Crystal & Space group & System & experimental value & Functional & Calculated minimum direct energy gap [eV] \\
\hline
ordered YSc$_{1.5}$Al$_{0.5}$N$_3$ & C2/m, No. 12 & pressure: 5 GPa & - & HSE06+D3(BJ) & 2.131 \\
ordered Ca$_{0.5}$Sr$_{0.5}$ZrO$_3$ & P4/mmm, No. 123 & pressure: 3 GPa & - & HSE06@PBE & 5.611 \\
niobium pentoxide & Pbam, No. 55 & - & Nb2O5 (orthorhombic, Pbam): band gap 3.5 eV & HSE06 & 4.036 \\
InAlSc$_3$YN$_6$ & Pmm2, No. 25 & uniaxially strained by +1.6% along [100] & - & SCAN & 1.230 \\